Task: estimate the DFT (PBE) result for GaAlAs2 [P-4m2] (in the GaAlP2 lattice).
Answer: average distance from each atom to its closest neighbor 2.382 angstrom and avg. NN distance at the As site (4 neighbors) 2.384 angstrom

Q: What does r2SCAN meta-GGA give for Mg2Cd3ZnTe6 [C222] (+1% uniaxial strain along [100])?
A: The hole effective mass (harmonic mean over directions) is 0.349 m₀, the energy relative to the unstrained structure is 0.265 meV atom⁻¹ and the axial stress under uniaxial loading (tensile positive) is 0.279 GPa.

Task: estimate the LAK result for Fe2Mn [I4/mmm] (uniaxial strain ε = -3% along [110]).
Answer: net magnetic moment μ 3.15 μB/atom

Q: What does rev-vdW-DF2 give for Pb8S3Se3Te2 [Pm] (remark: doubtful)?
A: The a-axis length is 4.386 angstrom and the mean first-shell distance at the Pb site is 3.015 angstrom.

Task: estimate the DFT (PBEsol) result for Ba2In2O5 [Ima2] (+2% uniaxial strain along [100], other dimensions held).
Answer: average electron effective mass 0.24 m₀

Task: estimate the PBEsol+SOC result for PtCu3 [C2/m] ((100) in-plane biaxial strain of -0.75%).
Answer: DOS within ~0.2 eV of EF 0.397 states/eV per atom and average Fermi velocity 5.859 10⁵ m/s

Q: What does GFN1-xTB (tight binding) give for NbSSe [P-6m2]?
A: The DOS within ~0.4 eV of EF is 1.033 states/eV per atom.

Q: What does SevenNet-0 (machine-learned potential) give for Cd2SeS [P-4m2] ((001) in-plane biaxial strain of -0.75%)?
A: The lowest optical phonon frequency at Γ (imaginary shown as negative) is 45.39 cm-1.